[r2SCAN] AlOCl in Pmmn: magnetic moment = 0.00 μB per atom
[r2SCAN+U] Fe₃MgO₅ in Cmcm, #63: volume = 10.0 Å³ per atom
[PBEsol] SbYZr in I4/mmm, #139: formation energy = -0.90 eV per atom
[r2SCANh] ordered Hf₀.₇₅Ti₀.₂₅O₂ in P4̄3m, #215: magnetic moment = 0.00 μB per atom
[r2SCAN] AgCsF₆Hf in P4/nmm, #129: magnetic moment = 0.00 μB per atom
[r2SCAN+U+rVV10] SrMn2O4 in P21/m: volume = 11.5 Å³ per atom
[r2SCAN+rVV10] KSnON in P3m1: magnetic moment = 0.00 μB per atom
[r2SCAN+rVV10] In₂Po₂Te in Imm2, #44: volume = 37.7 Å³ per atom
[HSE06] FrBaF3 in Pnma: formation energy = -3.43 eV per atom
[r2SCAN] Ag₄FNiO₂ in R3̄m, #166: density = 8.72 g/cm³, energy above competing phases = 28 meV/atom, cohesive energy = 3.53 eV/atom, states at Fermi level = 0.30 per eV per atom
[r2SCAN] F₆KTa in Fm3̄m, #225: volume = 23.6 Å³ per atom
[PBE] PdCl2 in Pnnm: formation energy = -0.52 eV per atom; vs experiment: PdCl2 (phase not stated): formation enthalpy = -45.4 kcal/mol (298 K)
[PBE] Cs₄Pd₂Sn₉ in I4, #79: formation energy = -0.31 eV per atom
[r2SCAN] Ca₃NaO₅Ti in C2/m, #12: computed least direct gap = 0.80 eV
[r2SCAN] AlCsF₄ in P4/mmm, #123: formation energy = -3.66 eV per atom
[r2SCAN] O₆Pb₃W in R3, #146: density = 9.41 g/cm³, energy above competing phases = 62 meV/atom, cohesive energy = 5.04 eV/atom